DFT results

| crystal | space group | case | functional | remark | result |
|---|---|---|---|---|---|
| wurtzite aluminum nitride | P6<sub>3</sub>mc | Ge<sub>Al</sub>-Mg<sub>Al</sub> complex, charge -1, spin 1/2, about C1 symmetry, nucleus: Al with 4 N at 1.83 to 1.91 Å, 3.21 Å from the atom with the most spin | HSE06 | this charge is never the stable one | aluminum-27 nuclear quadrupole coupling eQV_zz/h -4.75 MHz; asymmetry parameter of the electric-field-gradient (EFG) tensor 0.37; Voronoi spin population of the atom 0.010 electrons; net s-electron spin within the atom's projector augmented-wave sphere 0.001 electrons; p contribution to the site's PAW-sphere spin magnetisation 0.002 electrons; d-orbital spin population in the atom's PAW sphere 0.002 electrons |
| alpha-alumina | - | La<sub>Al</sub>-Zr<sub>Al</sub> complex, charge +2, spin 1/2, about C1 symmetry, nucleus: Al with 6 O at 1.77 to 2.24 Å, 2.24 Å from the atom with the most spin | r2SCAN on HSE06 geometries | - | aluminum-27 nuclear quadrupole coupling eQV_zz/h -8.02 MHz; Voronoi spin population of the atom -0.005 electrons |